Calculated properties

Crystal, Symmetry, System, Method, Remark, Result
Sn7Ru3, "Im-3m, no. 229", "Sb atom occupying a Sn lattice site (4-fold site), 1 in every 28 substituted", PBEsol, -, substitution energy -0.16 eV
HgCd2Te3 (100), "Cmc2_1, no. 36", 13.8 Å thick film, r²SCAN+rVV10, -, ionization potential (IP) 5.39 eV
Zn8VHf3, "Cm, no. 8", "Al atom occupying a Zn lattice site (site 2 of 4), 1 in every 24 substituted", BEEF-vdW, doubtful: it includes the strain energy of another functional's geometry, substitution energy -0.49 eV
Mg6Cd15Sb2Te19, Cm, close pair, PET-OMat-S+D3(BJ) (machine-learned potential), -, pair binding energy (negative = bound) -0.104 eV
HfIrCuAl, F-43m, -, r²SCAN+SOC, -, density of states N(E) averaged over approximately EF ± 0.2 eV 0.578 states/eV per atom; average band velocity magnitude at EF 4.084 10⁵ m/s
Zn2Zr3Sc2 (11-20), "R3m, no. 160", 9.5 Å thick film, PBEsol, "doubtful: the average over energy may be far from the value at the Fermi level itself, and can even change the other way", density of states N(E) averaged over approximately EF ± 0.2 eV 1.130 states/eV per atom
AlIn3N2P2, "P3m1, no. 156", -, r²SCAN, -, a-axis length 3.764 Å; c-axis lattice parameter 12.39 Å
ordered Zr0.8Ti0.2N, "I4/m, no. 87", -, MACE-MPA-0 (machine-learned potential), -, c44 108.7 GPa; ν (Hill average) 0.282; longitudinal sound velocity vl (polycrystalline) 7.907 km s⁻¹; S-wave velocity of the polycrystalline material 4.354 km s⁻¹; ΘD (elastic) 634.9 K
MgCd4O5, I4/mmm, "(110) surface, 6.9 Å film", PBEsol, -, surface energy σ 0.65 J/m2
Zn3CuNb2 (10-10), "P6_3/mmc, no. 194", 13.0 Å thick film, r²SCAN, -, mean NN distance 2.545 Å; vertical distance between the film's topmost and bottommost nuclei 11.87 Å; minimum distance between any two atoms 2.438 Å
α-MoNiO4, -, "Ta atom occupying a Ni lattice site (site 1 of 2), 1 in every 4 substituted", PBEsol+DMFT, -, maximum PM-phase persistent d-shell moment 1.856 Bohr magnetons; highest instantaneous on-site magnetic moment of the d electrons 1.909 Bohr magnetons
Nb2CdO6, "Amm2, no. 38", -, r²SCAN, -, conduction-band effective mass 1.30 m_0
CuPt8Y3, "P1, no. 1", "neutral interstitial O, supercell of 36 atoms", PBEsol, -, density of states N(E) averaged over approximately EF ± 0.4 eV 0.528 states/eV per atom
ScLa4Mg3 (110), "P4/mmm, no. 123", 8.2 Å thick film, PET-OMat-S (machine-learned potential), -, surface energy σ 0.68 J/m2
MnFe2Co3, Cmmm, -, MEAM (force field), -, shear modulus (VRH average) 58.03 GPa; aggregate Young's modulus Y (VRH) 158.4 GPa; ν (Hill average) 0.365; longitudinal sound velocity vl (polycrystalline) 5.725 km s⁻¹; S-wave velocity of the polycrystalline material 2.641 km s⁻¹; ΘD (elastic) 393.3 K
Zn2Pd3Nb (110), "P4/mmm, no. 123", 4.0 Å thick film, HSE06, -, theoretical band-gap energy 0.00 eV